Relaxed structures from a DFT study of the aqueous oxidation of the Si-Si bond of Si(OH)3-SiH(SiH3)2 (a cluster model of silicon) by HO2⁻; 3 further explicit waters, multistep oxidation

They can include metastable forms and fragments. Learned potentials proposed many of the starting structures.

The reactants' complex (17 H, 8 O and 4 Si atoms, charge -1, singlet), relaxed in B3LYP-D4 in a continuum of water:
29
pbc="F F F"
O -1.881 1.264 1.578
Si -0.833 0.965 0.317
O 0.713 1.2 0.67
O -1.3 1.968 -0.927
Si -1.318 -1.271 -0.207
Si -0.48 -2.669 1.478
Si -3.63 -1.605 -0.395
O 1.836 3.08 -0.734
O 1.104 2.892 -1.966
O 2.546 -0.386 -0.423
O 2.289 0.689 -2.892
O 1.543 0.398 3.088
H -1.879 2.156 1.96
H 1.419 2.377 -0.126
H -0.54 2.337 -1.436
H -0.672 -1.659 -1.495
H -1.073 -2.297 2.791
H 0.999 -2.537 1.589
H -0.791 -4.103 1.227
H -4.286 -1.329 0.911
H -3.967 -3.001 -0.788
H -4.224 -0.691 -1.408
H 1.565 2.104 -2.38
H 1.834 0.161 0.021
H 2.281 -1.309 -0.297
H 2.435 0.216 -2.029
H 3.175 0.844 -3.251
H 1.232 0.697 2.189
H 1.902 -0.489 2.937

The products' complex (17 H, 8 O and 4 Si atoms, charge -1, singlet), relaxed in B3LYP-D4 in a continuum of water:
29
pbc="F F F"
O -1.011 -1.046 -0.265
Si -1.644 0.228 0.443
O -2.994 0.834 -0.286
O -2.156 -0.018 1.993
Si 1.058 1.728 0.138
Si 1.785 0.487 -1.723
Si 2.421 1.261 1.998
O -0.53 1.467 0.497
O -0.309 -1.472 3.419
O -1.497 -1.533 -2.763
O -2.706 0.883 -3.023
O 0.719 -2.432 1.088
H -0.646 -1.606 -3.221
H -2.937 0.925 -1.268
H -1.521 -0.506 2.572
H 1.209 3.174 -0.191
H 2.018 -0.944 -1.398
H 3.08 1.058 -2.192
H 0.817 0.571 -2.849
H 1.903 1.923 3.227
H 2.492 -0.201 2.257
H 3.805 1.753 1.751
H 1.594 -2.06 0.898
H 0.345 -0.917 3.871
H -1.266 -1.365 -1.787
H -2.045 1.54 -3.287
H -2.228 0.011 -3.052
H 0.073 -1.891 0.52
H 0.169 -1.85 2.634

An intermediate (17 H, 8 O and 4 Si atoms, charge -1, singlet), relaxed in B3LYP-D4 in a continuum of water:
29
pbc="F F F"
O -2.09 0.619 -1.992
Si -0.887 -0.14 -1.083
O 0.688 0.167 -1.667
O -1.093 -1.659 -1.915
Si -1.082 -1.358 0.953
Si -2.813 -2.934 0.838
Si 0.911 -2.548 1.276
O -0.767 1.306 0.048
O -0.888 2.634 -0.572
O 1.572 2.724 -1.719
O 1.161 1.702 1.904
O 3.182 2.909 0.54
H -2.127 1.57 -1.792
H 0.99 -0.493 -2.307
H -1.239 -1.578 -2.871
H -1.293 -0.565 2.201
H -2.444 -4.071 -0.048
H -4.068 -2.339 0.299
H -3.138 -3.504 2.177
H 1.237 -3.363 0.074
H 2.052 -1.616 1.506
H 0.864 -3.476 2.442
H 0.013 2.781 -0.974
H 1.412 1.751 -1.779
H 2.207 2.831 -0.972
H 0.459 1.507 1.227
H 1.441 0.835 2.235
H 2.478 2.489 1.099
H 3.262 3.815 0.873
